DFT results

Formula  System  Functional  d(F–Si) for the bond to the surface before the kick [Å]  q_Bader of the kicked F (before the kick) [e]
Si(100)-(2×1):Cl surface (one Cl per dimer atom) after substitution of F for Cl at 3.4 sites/nm²  recoil ejection of F from the surface, 1.18 nm² slab at 0 K, F launched along the outward normal from 0.42 Å below the top atom, 1 bond to substrate Si  DFT-r2SCAN  1.61  -0.85